DFT results

formula & space group & system & theory & remark & result \\
\hline
Al & Fm-3m & in tension along [111], other stresses relaxed & DFT (r2SCAN) & this method missed its lab check; in r2SCAN an instability sets in before the peak & ideal tensile strength (ITS, first local maximum in true stress) 12.4 GPa; ideal strength normalized by Young's modulus 0.100 \\
clean Mo(110) surface & - & C atom (bonded to H, O and C, and to 2 Mo of the surface) of intact adsorbed butanal, coverage 0.89 per nm² & r2SCAN ΔSCF on r2SCAN+rVV10 geometries & its lab check passed, but had no case like this & C 1s core-level binding energy relative to E$_F$ (calibrated against one experimental peak) 285.50 eV \\
reaction cod* → cyclo[CH2CH2CHCHCH2CHCHCH]* + H* on Rh(111) & - & cod: 1,5-cyclooctadiene & rev-vdW-DF2 & - & C-H bond length in the transition state (breaking bond) 1.33 Å; magnitude of the imaginary frequency at the transition state in the rigid-slab approximation 293 cm-1; q$_{Bader}$(ads) at the TS -0.09 e; ZPE(TS) − ZPE(reactant state) -0.11 eV \\
Ba-alloyed SrTiO$_3$ perovskite with 1 Ba on the Sr sublattice per 4 formula units & - & (110) film at 0% biaxial strain, space group Pm & DFT-PBEsol & not checked against measurements; for one orientation of the dopants & minimum Γ-point optical phonon wavenumber (20-atom cell, without LO/TO splitting) 36 cm-1; highest optical phonon frequency at q = 0 (20-atom cell, no non-analytical correction) 813 cm-1 \\